When SnO2 (P42/mnm) is measured, the band gap is 3.7 eV (n-type). DD-r²SCANH gives P substituting for O in rutile SnO2 in P42/mnm (3.12% P) a calculated maximum gap around the Fermi energy of 2.745 eV, a calculated ε(lowest unoccupied) − ε(highest occupied) of 2.745 eV, a total spin magnetic moment of the cell of 1 μB and a maximum atom-resolved spin moment of 0.552 μB. HSE06 predicts that neutral boron in an interstitial position in LaFeSi2 in P21/m, No. 11 (periodic cell with 32 atoms) has a mean density of states in a window of roughly ±0.4 eV centred on E_F of 0.312 states/eV per atom. r2SCAN gives a (001)-oriented MgV4S8 surface in F-43m, No. 216 (9.7 Å slab) an ionization potential of 5.9 eV. SOGGA gives the (110) surface of Ba4Mg5La in P4/mmm (8.9 Å film) a vacuum work function of 2.7 eV. PBEsol predicts that a zinc dopant on an aluminum site (next to 1 As and 3 P) in ordered AlP0.25As0.25Sb0.5 in R3m, No. 160 (1/16 substitution) has a ΔE_sub of 0.6 eV. PET-MAD-S 1.6 (machine-learned potential) predicts that a (010)-oriented IrAl3 surface in Cmcm, No. 63 (9.5 Å slab) has a surface energy of 1.5 J/m2. HSE12s predicts that a (100)-oriented Ta5Ga3 surface in I4/mcm, No. 140 (10.2 Å slab) (remark: doubtful: it includes the strain energy of another functional's geometry) has a surface energy of 2.9 J/m2. r2SCAN predicts that a sheet of LuH2Br has an ionization potential of 5.0 eV. HISS predicts that a (010)-oriented SrCa5S6 surface in C2/m, No. 12 (6.0 Å slab) has a calculated smallest valence-to-conduction band gap at the same k-point of 2.639 eV. PBEsol gives the (100) surface of ZrNbN in P4/nmm (9.9 Å film) a mean density of states in a window of roughly ±0.2 eV centred on E_F of 0.539 states/eV per atom. r2SCAN predicts that a strontium dopant on a calcium site (12-fold site) in Ca3Cu in P4/mmm, No. 123 (1/24 substitution) has a cell parameter a of 3.660 Å, a unit-cell edge length c of 9.597 Å, a ⟨d⟩ from the doped site to its 12 NNs of 3.944 Å and a relative change in volume per atom of 0.933 %. rev-vdW-DF2 predicts that Sn2PtS6 in C2/m, No. 12 has a harmonic mean of the directional hole effective masses of 0.528 m_e. HSE06 predicts that a (101)-oriented RbCo2Se2 surface in I4/mmm, No. 139 (11.0 Å slab) (remark: doubtful: it includes the strain energy of another functional's geometry) has a surface energy of 0.3 J/m2. r²SCAN+SOC predicts that a rubidium dopant on a barium site (next to 6 Ba, 3 Pt and 4 Si) in Ba2PtSi in Amm2, No. 38 (1/16 substitution) (remark: doubtful: it includes the strain energy of another functional's geometry) has a ΔE_sub of 1.0 eV. PBEsol gives a cadmium dopant on a magnesium site in MgLaCuGa in F-43m, No. 216 (1/8 substitution) a ΔE_sub of 0.1 eV. rMS-RPBEl predicts that SnHg3Se4 in I-42m, No. 121 (remark: doubtful: the gap is so narrow that the bands may be inverted) has a harmonic mean of the directional hole effective masses of 0.748 m_e. LDA gives Ni2SnTe2 in P63/mmc, No. 194 a mean density of states in a window of roughly ±0.2 eV centred on E_F of 0.623 states/eV per atom. HSE06 gives Y2CuO4 in I4/mmm, No. 139 a mean density of states in a window of roughly ±0.4 eV centred on E_F of 0.086 states/eV per atom. r²SCAN+D3(BJ)-ATM gives Ca2Cu2Ga in Immm, No. 71 an E_form of -0.3 eV atom⁻¹. B3PW91 predicts that a neutral oxygen self-interstitial in La2YLuO6 in R3, No. 146 (periodic cell with 30 atoms) has a calculated maximum gap around the Fermi energy of 5.980 eV and a calculated ε(lowest unoccupied) − ε(highest occupied) of 5.980 eV. HSE06 predicts that a (110)-oriented Ag2Al surface in C2/c, No. 15 (8.2 Å slab) (remark: doubtful: it includes the strain energy of another functional's geometry) has a surface energy of 1.1 J/m2. PBEsol+DMFT predicts that a (010)-oriented MnNi5 surface in Cmmm, No. 65 (10.5 Å slab) has a largest long-lived d-shell local moment in the paramagnetic state of 3.294 μB and a largest instantaneous d-electron local moment of 3.507 μB. RS-DDH predicts that neutral antisite indium on the phosphorus sublattice (site 5 of 5) in ordered In0.4Al0.6P in Cm, No. 8 (periodic cell with 30 atoms) has a total spin magnetic moment of the cell of 2 μB and a maximum atom-resolved spin moment of 0.333 μB. MVS gives a (110)-oriented TiMo2 surface in I4/mmm, No. 139 (6.6 Å slab) a vacuum work function of 4.7 eV.